DFT results

compound  symmetry  case  functional  avg. NN distance rNN [Å]  slab thickness between the outermost nuclei [Å]  minimum atomic pair distance r_min [Å]
CuAl6  C2/m  (100) surface, 11.2 Å film  DFT (PBEsol)  2.655  9.636  2.597